Calculated properties

At the HSE06 ΔSCF on r²SCAN+rVV10 geometries level, a Sb atom (in C2H7NSSb; bonded to N and S, and to O of the surface) of the adsorbed product of the step O-Sb(NMe2)2* + H2S → O-Sb(NMe2)(SH)* + HNMe2 (earlier: Sb(NMe2)3 binds at O-H and loses NMe2 as HNMe2) on α-cristobalite SiO2(101) with 4.9 single silanols per nm² (coverage 0.61 per nm²) (remark: its lab check passed, but had no case like this; its calibration, in a metal, may not carry over; the product may have lower forms; less sure, as electrons probably drifted into a level that the hole pulls down) shows a binding energy Eb of the antimony 3d5/2 level with respect to the vacuum level of the surface without adsorbates (calibrated to one measured line) of 536.03 eV.

According to RPBE-D3//r²SCAN+rVV10, InMe3 adsorbed on GaN(10-10), with one OH on each top Ga and one H on each top N (not dissociated, surface concentration 1.01E14 cm-2) (remark: not checked against measurements; at best metastable, as a reacted form is lower in r2SCAN+rVV10) has an adsorption energy (negative if bound) of -0.76 eV.

At the HSE06 on r²SCAN geometries level, an O atom (bonded to 2 Ga and 1 Zn; 3.84 Å from the defect) at interstitial H (charge -1; as a hydroxyl; nearest metals Zn at 2.4 Å, Zn at 2.6 Å, Ga at 2.7 Å, In at 2.7 Å and In at 3.0 Å) in amorphous In-Ga-Zn oxide (In:Ga:Zn = 3:2:1) (remark: such values missed their lab check; a learned potential made the glass; metals trap two of the electrons, and in HSE06 such forms are almost never as stable as charge +1; includes a lasting rearrangement of the glass) shows a ¹⁷O quadrupolar coupling constant C_Q of 6.39 MHz.

At the HSE06 level, a Si vacancy near the interface of nitrided SiO2 on Si(110) (8.4 Å into the Si from interface 1, at a site bonded to 4 Si, Fermi level at the VBM of Si, against Si) (remark: one site in one model; not checked against measurements) shows a formation energy of the defect with charge q = +2 of 4.13 eV, a formation energy of the defect with charge q = +1 of 4.06 eV, a formation energy of the defect with charge q = 0 of 4.14 eV, a formation energy of the defect with charge q = -1 of 4.91 eV and a formation energy of the defect with charge q = -2 of 5.74 eV.

At the HSE06 level, N on O's site in hexagonal La2O3 (P-3m1) (net spin 1 μB at charge +2 and 0 μB at charge +1) (remark: one charge is never the lowest (negative U); such energies were too low in their lab check) shows an Eem for electron capture at q = +2 (vertical, if radiative) of 1.93 eV and an E_opt (vertical), electron photoionization to the conduction band from charge +1 of 4.46 eV.

According to DD-PBE0, N on O's site in amorphous In-Ga-Zn oxide (In:Ga:Zn = 4:1:1) (at an O site originally bonded to In at 2.04 Å, In at 2.09 Å, In at 2.12 Å) (remark: a learned potential made the glass; not checked against measurements, and a related check on crystals missed; one site in one model) has a (+1/−1) charge transition level below the CBM of 0.49 eV.

According to ωB97X-D3(BJ), the transition state for conversion of SiH2Cl2 and PH3 into PH2SiH2Cl and HCl by homogeneous vapor-phase protonolysis (reaction path with 2S+1 = 1) has a magnitude of the imaginary vibrational frequency of 982 cm⁻¹, an additional inter-reactant Cl–P bond distance of 2.88 angstrom, a MBO(Cl–P) for the additional bond between reactants 1 and 2 of 0.18 and a sum of Hirshfeld charges on the atoms of the first reactant of -0.31 e.

At the r²SCAN level, O trapped at a vacancy of Ti in RuTi (Pm-3m) (O next to 1 Ru and 4 Ti, one Ru atom moved from its own site to a site of Ti) shows a nearest O–Ru separation of 2.03 angstrom, a nearest O–Ti separation of 2.04 angstrom and a distance from O to the nearest ideal Ru lattice site (vacant) of 1.28 angstrom.

According to HSE06 ΔSCF on r²SCAN geometries, a Ni interstitial defect adjacent to substitutional Al in diamond cubic elemental silicon (Fd-3m) (charge -1, atom: Si with 3 Si at 2.34 to 2.38 Å, 1 Ni at 2.37 Å and 1 Al at 2.48 Å, 2.4 Å from the defect) (remark: such values missed their lab check; one k-point can split like atoms by about 0.3 eV; the frozen core may make Si's shifts 10 to 20% too large) has a Si 2p core-level binding energy shift from the defect-free crystal of -0.75 eV.

According to r²SCAN, an In atom (bonded to 6 O; 3.41 Å from the defect) at interstitial H (charge -1; as H on metal; nearest metals In at 1.9 Å, In at 2.0 Å, In at 2.9 Å, In at 3.3 Å and In at 3.4 Å) in a-In2O3 (remark: such values missed their lab check, which had only other elements; a learned potential made the glass; the structure isn't a minimum in HSE06; usually not the lowest form at this charge) has a ¹¹⁵In quadrupole coupling C_Q (eQV_zz/h) of 106 MHz and a quadrupolar asymmetry parameter ηQ of 0.67.

At the RPBE//rev-vdW-DF2 level, the reaction Ru(dmpd)2* → Ru(dmpd)* + dmpd* on Ru(10-15) precovered with 5.9 CO per nm² (1.69 nm² cell, dmpd: 2,4-dimethylpentadienyl) (remark: a lower path may have been missed; DFT didn't follow the whole path; the reactant is unbound in this method, so this means little; the top lies below the separated reactants or products) shows a transition-state energy relative to the adsorbed reactant of -0.07 eV.

According to HSE06, a H interstitial defect adjacent to Ga-site Cu in zinc-blende gallium monoarsenide (F-43m) (spin-polarized, total moment 1 μB at charge state 0 and 0 μB at charge state -1) (remark: such barriers missed their lab check, and real ones can be far lower) has a classical e⁻ capture barrier (CCD curve crossing, q_initial = 0) of 2.32 eV.

According to optB86b-vdW on r²SCAN geometries, vacancy-mediated Li diffusion in titanium monosilicide (TiSi) (Pnma) (on the Si site, paired with a V_Si, axes b < c < a) (remark: the same calculation in r2SCAN missed its lab check) has an Ea for diffusion at constant cv of 2.34 eV.

According to ωB97X-D3(BJ), the gas-phase reaction Ta(CH3)Cl2I2 + HI → TaCl2I3 + CH4 has a r(Ta–C) of the reacting bond in the first reactant of 2.13 angstrom, a Ta–C Mayer bond order in the first reactant (reacting bond) of 1.12, a q_Hirshfeld(Ta) in the first reactant of 0.51 e, a d(H–I) of the reacting bond in the second reactant of 1.61 angstrom and a H-I Mayer BO (reacting bond, reactant 2) of 0.99.

At the r²SCAN+rVV10 level, the etch step *AlBr2 + HBr(g) → *AlBr2-Br + H (on 1 Br) (HBr splitting its H-Br bond; once the site has reacted with 2 HBr) on bare a-Al2O3 (initial-state d(Al–O) = 1.70, 1.78, 1.83 Å, d(Al–Br) = 2.29 Å, 1.11 nm² surface cell) (remark: one patch of a glass that a learned potential made; the product is barely a minimum; the reference surface relaxed to a lower form; the site starts with other ligands than the equation's) shows an equilibrium length of the product's new Al-Br bond of 2.65 angstrom.

According to HSE06 (relaxed in HSE06), interstitial H in amorphous In-Hf-O with an In/Hf atomic ratio of 5/1 (mean value over the sites) (remark: a learned potential made the glass; not checked against measurements) has a minimum activation energy for a single proton jump to another O, charge state +1 of 0.68 eV.

According to ωB97M-V/SMD//B3LYP-D4, the cleavage of the Mo–O bond by HF in water for the MoO2(OH)-OMoO2OH cluster model of MoO3 (no added explicit water, 1 mol L⁻¹ etchant, pathway initiated by coordination of the incoming group at the metal) (remark: this method missed its lab check; the change with temperature is unreliable; the metal has fewer neighbors than in many solids, so may react far more easily than its film; the metal may hold too few waters; ωB97M-V's barriers on metals are below measured ones; forms with a further bridge, which can be much lower, were left out) has a maximum Gibbs energy rise from the reactants or any minimum to a later transition state at 80 °C of 48.6 kJ/mol and a log₁₀(k_TST/s⁻¹) per bond (80 °C, [etchant] = 1 M) of 5.7.

At the HSE06 ΔSCF on r²SCAN+rVV10 geometries level, a C atom (in a molecule with no bond to the surface; bonded to 2 H and 2 C; 2.4 Å above the adsorbate-free surface's top heavy atom) of intact adsorbed Ru(EtCp)2 on a-Si3N4 with 4.3 NH2/nm² and 4.3 NH/nm² (areal coverage of 0.86 per square nanometer) (remark: not checked against measurements; one small patch, and a learned potential made the glass; the surface is metastable, as it has a lower form) shows a core-level C 1s binding-energy shift (relative to C bonded to 2 H and 2 C in gaseous Ru(EtCp)2) of -0.90 eV.

According to rev-vdW-DF2, an ordered monolayer of the phosphonic acid C6H7O3P (R-PO(OH)2 → RPO3H* + H*, R = phenyl, H* on a surface anion) on bare monoclinic ZrO2(001) (2.48 molecules per nm², 2 per cell) (remark: this kind of calculation missed its lab check; such tilts were far too large; protons moved, so the layer isn't quite the equation's product; includes a rearrangement of the surface) has an average tilt of the tails away from the perpendicular to the surface of 22 deg.

According to r²SCAN, a Zn monovacancy adjacent to Zn-site Al in zinc-blende ZnS (charge -1, Cs symmetry, local vibrational mode: the 3rd highest of 5 found about its light atoms) (remark: the defect has a further local mode, which wasn't calculated) has a wave number within the harmonic approximation of 413 cm⁻¹, an ω_harm (64-site cell, 1 k-point) of 415 cm⁻¹ and a harmonic frequency with ³⁴S substituted for ³²S at a site 2.30 Å from the defect's Al of 410 cm⁻¹.

According to RPBE//rev-vdW-DF2, CH3OH* dissociation into CH3O* + H* on the Rh(111) surface at an acac coverage of 1.9 nm⁻² (1.57 nm² cell, acac: acetylacetonate) (remark: the barrier may be too high, as the path starts above the reactants' lowest state; any barrier to entering the layer is left out) has a transition-state energy relative to the gas-phase reactant of 1.21 eV.

According to HSE06 on r²SCAN geometries, a Ga atom (bonded to 5 O at 1.86 to 2.06 Å) (the higher in coupling of 2 such) in amorphous InGaO_x (In/Ga = 1/2) (quenched structure 8, no defects) (remark: such values missed their lab check; a learned potential made the glass) has a gallium-71 quadrupolar coupling C_Q of -10.6 MHz.

According to r²SCAN on HSE06 geometries, Hf-site W adjacent to Hf-site Si in monoclinic hafnium(IV) oxide (charge +1, spin 1/2, about C1 symmetry, nucleus: O with 1 W at 2.00 Å and 2 Hf at 2.07 to 2.15 Å, 2.0 Å from the atom with the most spin) (remark: in a test radical the isotropic part was over 25% off the all-electron value) has a ¹⁷O isotropic hyperfine coupling constant of -2.79 MHz and a ¹⁷O anisotropic hfi parameter (A∥ − a)/2 of -5.18 MHz.

According to HSE06 ΔSCF on r²SCAN+rVV10 geometries, a surface Al atom (bonded to 3 N, and to N of the adsorbate; level with the adsorbate-free surface's top heavy atom) beside reacted SiH3(NiPr2) (split into C6H16NSi (on Al and N) and H (on Al)) on clean AlN(10-10) slab (areal coverage of 1.08 per square nanometer) (remark: its lab check passed, but had no case like this; other products may be lower) has a ΔBE(Al 2p3/2) vs. the substrate peak of 0.39 eV.